Calculated properties

r2SCAN predicts that FeZr₃₁N₃₂ (space group #221) has an enthalpy of formation of -1.88 eV per atom. vdW-DF-cx predicts that Sb₄(BO₄)(PO₄)(SO₄)₂ (space group #8) (spin-unpolarized) has an enthalpy of formation of -1.55 eV per atom. r2SCAN predicts that Hf2ZrN4 (space group C2/m) has an enthalpy of formation of -1.86 eV per atom. r2SCAN gives Sr2Pt5Cu5 (space group Pmmm) an enthalpy of formation of -0.54 eV per atom. r2SCAN predicts that YZrMn₄Ge₄ (space group #123) has an enthalpy of formation of -0.48 eV per atom. PBEsol predicts that MoCoB (space group #62) has an enthalpy of formation of -0.51 eV per atom. HSE06 predicts that TlAg₃Ga₂₀S₃₂ (space group #121) has an enthalpy of formation of -0.73 eV per atom. r2SCAN gives Y2AgGa (space group Fm-3m) an enthalpy of formation of -0.52 eV per atom.